Simulation summary

Formula	Symmetry	Case	Method	Remark	Highest Γ-point phonon frequency [cm⁻¹]
CsCl-type MgRh	Pm-3m	-	PBEsol	without LO-TO splitting	287
Y2InN3	P-3m1	-	r2SCAN	without LO-TO splitting	576
ordered CdSe0.5Te0.5	R3m	under biaxial strain of +1% in the (0001) plane	revPBE+D3(BJ)	without LO-TO splitting	180
HfS3 (hafnium trisulfide)	-	two-dimensional structure	MACE-MPA-0 (machine-learned potential)	without LO-TO splitting	472